First-principles data

According to DFT (r2SCAN), the (130) surface of ZrBi2 [Pnnm] has a workfunction of 4.14 eV.
At the DFT (r2SCAN) level, the (001) surface of NbPt2 [Immm] shows a workfunction of 5.22 eV.